Simulation summary

Q: What does r²SCAN give for BaGaTeO6 in P-31c?
A: The magnitude of ms(O) with SOC is 0.15 μB and the net spin magnetic moment including spin–orbit interaction is 1.00 μB per formula unit.

Q: What does r²SCAN give for Hf6VSb2 in P-62m?
A: The magnitude of ms(V) with SOC is 0.61 μB and the net spin magnetic moment including spin–orbit interaction is 0.87 μB per formula unit.

Task: estimate the r2SCAN+U result for SnV3O8 in P1.
Answer: magnitude of ms(V) with SOC 0.82 μB and net spin magnetic moment including spin–orbit interaction 3.00 μB per formula unit

Q: What does r2SCAN+rVV10 give for AmOBr in P4/nmm?
A: The magnitude of ms(Am) with SOC is 5.24 μB and the net spin magnetic moment including spin–orbit interaction is 5.84 μB per formula unit.

Q: What does r²SCAN give for GdTaO4 in P2/c?
A: The magnitude of ms(Gd) with SOC is 6.84 μB.

Q: What does r2SCAN+U give for VWO4 in I41md?
A: The magnitude of ms(V) with SOC is 1.55 μB, the magnitude of ms(W) with SOC is 0.49 μB and the net spin magnetic moment including spin–orbit interaction is 2.98 μB per formula unit.